crystal & case & method & remark & polar soft-mode frequency ω$_{SM}$ along a [cm-1] & ω$_{soft}$ (E ∥ b) [cm-1] & frequency of the soft mode polarized along c [cm-1] & a-axis soft-mode contribution normalized to the a-axis ionic dielectric constant & proportion of the ionic dielectric response along b arising from the soft phonon & relative contribution of the soft mode to the lattice dielectric constant along c \\
\hline
La/Sc co-substituted Sr$_4$Ti$_3$O$_{10}$ (Ruddlesden-Popper phase, 2 La replacing Sr and 2 Sc replacing Ti in 2 f.u.) & lowest-energy ordering found, stress-free, space group P1, RP reference cell with a ≤ b & DFT (PBEsol) & the same calculation in r2SCAN+rVV10 missed its lab check; the Ruddlesden-Popper cell can't hold tilts that may lower it; the cell is polar, so this may be a frozen ferroelectric's response & 102 & 126 & 190 & 0.11 & 0.11 & 0.10 \\